{"compound": "Al3GaO6", "space_group": "R3", "system": "+1.5% (11-20) biaxial strain", "method": "GGA-PBEsol", "conduction-band effective mass [m_e]": 0.36}
{"compound": "NiAsS", "space_group": "Immm", "method": "PET-OMat-S (machine-learned potential)", "remark": "without LO-TO splitting", "highest optical phonon frequency at Γ [cm-1]": 344}
{"compound": "Co3FeMnNi3", "space_group": "P4mm", "system": "+2.25% equibiaxial strain in (001), other strain components zero", "method": "GGA-PBEsol", "magnetic moment per atom [μB per atom]": 1.4}
{"compound": "NiRu3Si4", "space_group": "Pm", "system": "at the lattice parameters of Pt3NiSi4", "method": "revPBE", "electronic DOS in a window of about ±0.2 eV centered on the Fermi energy [states/eV per atom]": 0.780}